Calculated properties

TlBSe3 in Cc / r2SCAN meta-GGA / optical dielectric constant calculated with r2SCAN 7.21
Cs2PoF6 in Fm-3m / r2SCAN meta-GGA / optical dielectric constant calculated with r2SCAN 2.19
NaInSe2 in R-3m / r2SCAN meta-GGA / optical dielectric constant calculated with r2SCAN 6.48
CsAg3S2 in C2/m / r2SCAN meta-GGA / optical dielectric constant calculated with r2SCAN 6.49
LiSrAgTe2 in P3m1 / r2SCAN meta-GGA / optical dielectric constant calculated with r2SCAN 6.40
Sr2ICl3 in P3m1 / r2SCAN meta-GGA / optical dielectric constant calculated with r2SCAN 3.02
NaLiAu2S4 in C2/m / r2SCAN meta-GGA / optical dielectric constant calculated with r2SCAN 8.04
1:2 ordered perovskite barium calcium tantalate / r2SCAN meta-GGA / optical dielectric constant calculated with r2SCAN 4.21
B5SeS4 in P-1 / r2SCAN meta-GGA / optical dielectric constant calculated with r2SCAN 5.72
Cs4BiBr3 in C2/m / r2SCAN meta-GGA / optical dielectric constant calculated with r2SCAN 4.06
Cs3Er2Sb3 in Cmcm / r2SCAN meta-GGA / optical dielectric constant calculated with r2SCAN 6.43
PTeO3F3 in P21/c / r2SCAN meta-GGA / optical dielectric constant calculated with r2SCAN 2.61
RbKO in P-43m / r2SCAN meta-GGA / optical dielectric constant calculated with r2SCAN 3.10
Fr2PaOF5 in I4mm / r2SCAN meta-GGA / optical dielectric constant calculated with r2SCAN 2.29
LiF in Pm-3n / r2SCAN meta-GGA / optical dielectric constant calculated with r2SCAN 1.67 [observed: LiF (Fm-3m): electronic permittivity = 1.9 (table mostly at 300 K)]
sodium phosphate monobasic in Fdd2 / r2SCAN meta-GGA / optical dielectric constant calculated with r2SCAN 2.28